{"formula": "C8H10ClN3O2", "sg": "P-1", "xc": "r2SCAN+rVV10", "valence-band hole effective mass at an angle of 9° to a [m₀]": 15, "m_h* (11° from b*) [m₀]": 35}
{"formula": "lanthanum orthoantimonate", "sg": "#15", "xc": "DFT-r2SCAN", "valence-band hole effective mass at an angle of 10° to a [m₀]": 1.4, "m_h* (10° from c*) [m₀]": 4.4, "hole effective mass along b [m₀]": 17}
{"formula": "CaZnGe2N4", "sg": "#82", "xc": "DFT-r2SCAN", "m* of holes parallel to the (001) plane [m₀]": 2.6, "c-axis hole mass m_h,c [m₀]": 2.8}
{"formula": "C20H18S2", "sg": "#36", "xc": "r2SCAN+rVV10", "c-axis hole mass m_h,c [m₀]": 3.1, "a-axis hole effective mass [m₀]": 30, "hole effective mass along b [m₀]": 30}
{"formula": "NaLiTi2O4", "sg": "#1", "xc": "r2SCAN+U", "effective hole mass along a direction 6 degrees from the crystallographic b axis [m₀]": 4.9, "m_h* (7° from c*) [m₀]": 18, "valence-band hole effective mass at an angle of 2° to a [m₀]": 25}
{"formula": "InV3O9", "sg": "C2/c", "xc": "DFT-r2SCAN", "hole mass 20° off the bc-plane normal [m₀]": 6.4, "m_h* (20° from c) [m₀]": 15, "hole effective mass along b [m₀]": 22}
{"formula": "BiIn3S4", "sg": "#9", "xc": "r2SCAN+rVV10", "valence-band hole effective mass at an angle of 9° to a [m₀]": 1.2, "m_h* (9° from c*) [m₀]": 1.6, "hole effective mass along b [m₀]": 2.8}
{"formula": "double perovskite Sr2CdWO6", "sg": "#14", "xc": "DFT-r2SCAN", "valence-band hole effective mass at an angle of 4° to a [m₀]": 2.4, "hole effective mass along b [m₀]": 2.8, "m_h* (4° from c*) [m₀]": 3.5}
{"formula": "TlGeVBr6", "sg": "#149", "xc": "r2SCAN+U+rVV10", "m* of holes parallel to the (001) plane [m₀]": 2.6, "c-axis hole mass m_h,c [m₀]": 2.0}
{"formula": "Ra(OH)2·H2O", "sg": "Pmc21", "xc": "r2SCAN+rVV10", "a-axis hole effective mass [m₀]": 1.1, "c-axis hole mass m_h,c [m₀]": 2.1, "hole effective mass along b [m₀]": 4.1}
{"formula": "Cs2Ga6Ge3S14", "sg": "#164", "xc": "r2SCAN+rVV10", "m* of holes parallel to the (001) plane [m₀]": 1.6, "c-axis hole mass m_h,c [m₀]": 4.3}
{"formula": "KLiMnS2", "sg": "#119", "xc": "DFT-r2SCAN", "m* of holes parallel to the (001) plane [m₀]": 1.4, "c-axis hole mass m_h,c [m₀]": 0.85}